## NaRb2TlI6 (#148)
vdW-DF3-opt1 results
formation energy: -1.25 eV/atom

## Rb2TlPO4 (#44)
PBEsol results
formation energy: -1.98 eV/atom

## SrGaTlS4 (P4/nbm)
HSE06 results
formation energy: -0.97 eV/atom

## CaCd7O8 (#156)
r2SCAN results
formation energy: -1.41 eV/atom

## TiCuSiP (P4/nmm)
PET-OMAD-S (machine-learned potential) results
formation energy: -0.67 eV/atom

## LaYGaIn (F-43m)
LDA results
formation energy: -0.56 eV/atom

## PdCuZn2 (#123)
r2SCAN results
formation energy: -0.34 eV/atom

## Mg2SnSiAs4 (#82)
PBEsol results
formation energy: -0.28 eV/atom